DFT results

Formula  Case  Functional  ∫(ρ↑ − ρ↓) dV over the atom's Voronoi cell [electrons]
Si  substitutional S atom paired with a Cl interstitial, charge 0, spin 1/2, about Cs symmetry, nucleus: Si with 1 Cl at 2.09 Å and 3 Si at 2.32 to 2.34 Å, 4.77 Å from the atom with the most spin  DD-PBE0 on HSE06 geometries  0.051